Simulation summary

Compound; Space group; Theory; Result
Fe4ZnGa11; P2/m; r2SCAN; "mean Bader charge on iron atoms -0.42 e; mean Bader charge on zinc atoms 0.11 e; mean Bader charge on gallium atoms 0.14 e"
CuAu-type InGaP₂; -; r2SCAN; "mean Bader charge on indium atoms 0.95 e; mean Bader charge on gallium atoms 0.92 e; mean Bader charge on phosphorus atoms -0.94 e"
Sr₂NiPtO₆; P2₁/c, #14; r2SCAN+U; "mean Bader charge on strontium atoms 1.64 e; mean Bader charge on nickel atoms 1.41 e; mean Bader charge on platinum atoms 1.93 e; mean Bader charge on oxygen atoms -1.10 e"
Cd₆RhO₈; Fm3̄m, #225; r2SCAN; "mean Bader charge on cadmium atoms 1.27 e; mean Bader charge on rhodium atoms 1.57 e; mean Bader charge on oxygen atoms -1.15 e"